Computed values

Crystal	Space group	Case	Method	Result
BaAlSi4O3N5	Cmc2_1, No. 36	-	r²SCAN	one-dimensional rms displacement of Ba atoms at 298 K 0.110 Å; one-dimensional rms displacement of Al atoms at 298 K 0.066 Å; one-dimensional rms displacement of Si atoms at 298 K 0.057 Å; one-dimensional rms displacement of O atoms at 298 K 0.091 Å; one-dimensional rms displacement of N atoms at 298 K 0.078 Å
AgPtF6	P-1	at 300 K	r²SCAN	phononic part of the thermal conductivity for heat flow along the crystallographic a axis 1.6 W/(m K); κL,b 1.8 W/(m K); lattice thermal conductivity along the c axis 1.9 W/(m K)
NaYSiS4	P2_1, No. 4	300 K	r²SCAN	κph 0.75 W/(m K); κL (isotopically pure) 0.77 W/(m K); lattice thermal conductivity κL for 100 nm grains 0.67 W/(m K); lattice component of thermal diffusivity 0.47 mm²/s; constant-volume volumetric heat capacity ρc_v 1.61 MJ/(m³ K); anharmonic phonon linewidth as a percentage of phonon frequency (weighted by heat capacity) 6.5
La3WN5	I4/mcm	-	HSE06 with spin–orbit coupling	intrinsic conductivity normalised by the relaxation time τ at 900 K 0.0012 ×10¹⁸ per Ω m s
Ge2TeSe	Pm	electrons	HSE06 with spin–orbit coupling	S (900 K, doping 1e+18 cm⁻³) 44 μV K⁻¹; S (900 K, doping 1e+19 cm⁻³) -60 μV K⁻¹; S (900 K, doping 1e+20 cm⁻³) -175 μV K⁻¹; S (900 K, doping 1e+21 cm⁻³) -98 μV K⁻¹
ordered W0.5Mo0.5O2	Cmmm, No. 65	-	r2SCAN+U	saturation magnetic polarisation Js 0.66 T
SrTeO3 (strontium tellurite)	P2_1/c, No. 14	electron transport	r2SCAN with spin–orbit coupling	S (900 K, doping 1e+18 cm⁻³) -696 μV K⁻¹; S (900 K, doping 1e+19 cm⁻³) -498 μV K⁻¹; S (900 K, doping 1e+20 cm⁻³) -301 μV K⁻¹; S (900 K, doping 1e+21 cm⁻³) -122 μV K⁻¹
MnFeV4O12	C2, No. 5	-	HSE	electronic part of the relative permittivity (εel) 4.20; real part of the refractive index 2.05; optical birefringence 0.036; reflectance in the transparent region below the gap 0.118; electronic polarizability αe 30.7 Å³ per formula unit